compound & symmetry & functional & result \\
\hline
PbHgO3 & R-3c & r²SCAN & width of the photon-energy interval showing hyperbolic behaviour 0.00 eV; chroma in the L*a*b* color space 1; L* colour parameter 53; CIE a* 1; b* -1; solar absorptivity of a planar surface 78 % \\
Sc$_2$Mo$_3$Ge$_4$ (scandium molybdenum germanide) & Pnma, orthorhombic & r²SCAN & width of the photon-energy interval showing hyperbolic behaviour 0.00 eV; chroma in the L*a*b* color space 1; L* colour parameter 77; CIE a* 0.00; b* 1; minimum ħω_p over polarizations 0.95 eV \\
Cr5B3 & I4/mcm & r²SCAN & width of the photon-energy interval showing hyperbolic behaviour 0.00 eV; chroma in the L*a*b* color space 1; L* colour parameter 77; CIE a* 1; b* -1; minimum ħω_p over polarizations 4.41 eV \\
Ra-Zn compound RaZn$_2$ & P6/mmm, hexagonal & r²SCAN & width of the photon-energy interval showing hyperbolic behaviour 0.00 eV; chroma in the L*a*b* color space 13; L* colour parameter 84; CIE a* -2; b* 13; minimum ħω_p over polarizations 4.51 eV \\
Rh-Ir-Pt-Cu compound Rh$_2$IrPt$_4$Cu$_2$ & I4/mmm, tetragonal & r2SCAN+rVV10 & width of the photon-energy interval showing hyperbolic behaviour 0.00 eV; chroma in the L*a*b* color space 3; L* colour parameter 89; CIE a* 0.00; b* 3; minimum ħω_p over polarizations 4.81 eV \\
Zr$_2$CBi$_2$ & P$\bar{3}$m1, trigonal & r2SCAN+rVV10 & width of the photon-energy interval showing hyperbolic behaviour 0.41 eV; chroma in the L*a*b* color space 3; L* colour parameter 80; CIE a* -1; b* 3; minimum ħω_p over polarizations 1.55 eV \\
Ti-Re-Tc compound TiReTc & P$\bar{3}$m1, trigonal & r²SCAN & width of the photon-energy interval showing hyperbolic behaviour 0.00 eV; chroma in the L*a*b* color space 1; L* colour parameter 82; CIE a* 0.00; b* 1; minimum ħω_p over polarizations 4.89 eV \\
V$_3$GeC & Cmcm, orthorhombic & r²SCAN & width of the photon-energy interval showing hyperbolic behaviour 0.00 eV; chroma in the L*a*b* color space 5; L* colour parameter 77; CIE a* 1; b* 5; minimum ħω_p over polarizations 2.41 eV \\
silver(II) oxide & C2/c, monoclinic & r2SCAN+rVV10 & width of the photon-energy interval showing hyperbolic behaviour 0.48 eV; chroma in the L*a*b* color space 7; L* colour parameter 67; CIE a* 2; b* -7; minimum ħω_p over polarizations 1.90 eV \\
Li-Mg-Ga compound LiMg$_2$Ga & I4/mmm, tetragonal & r²SCAN & width of the photon-energy interval showing hyperbolic behaviour 0.00 eV; L* colour parameter 85; minimum ħω_p over polarizations 5.42 eV \\
ruthenium dioxide & P4$_2$/mnm, tetragonal & r²SCAN & width of the photon-energy interval showing hyperbolic behaviour 0.00 eV; chroma in the L*a*b* color space 21; L* colour parameter 66; CIE a* 7; b* 19; minimum ħω_p over polarizations 2.77 eV \\
Th-Hf-W-Al compound ThHf$_2$W$_2$Al$_{18}$ & Fd$\bar{3}$m, cubic & r²SCAN & width of the photon-energy interval showing hyperbolic behaviour 0.00 eV; chroma in the L*a*b* color space 2; L* colour parameter 81; CIE a* 2; b* -1; minimum ħω_p over polarizations 1.86 eV \\
Th2Zn17 & R-3m & r²SCAN & width of the photon-energy interval showing hyperbolic behaviour 0.00 eV; chroma in the L*a*b* color space 2; L* colour parameter 86; CIE a* -2; b* 1; minimum ħω_p over polarizations 3.79 eV \\
BaBiSb (barium bismuth antimonide) & P2$_1$/m, monoclinic & r2SCAN+rVV10 & width of the photon-energy interval showing hyperbolic behaviour 0.00 eV; chroma in the L*a*b* color space 2; L* colour parameter 75; CIE a* -2; b* 1; solar absorptivity of a planar surface 53 % \\
BaPd2Bi2 & P4/nmm & r2SCAN+rVV10 & width of the photon-energy interval showing hyperbolic behaviour 0.00 eV; chroma in the L*a*b* color space 20; L* colour parameter 68; CIE a* 20; b* 5; minimum ħω_p over polarizations 1.79 eV \\
hafnium silicon telluride & P4/nmm, tetragonal & r2SCAN+rVV10 & width of the photon-energy interval showing hyperbolic behaviour 0.40 eV; chroma in the L*a*b* color space 6; L* colour parameter 66; CIE a* 2; b* -6; minimum ħω_p over polarizations 1.27 eV \\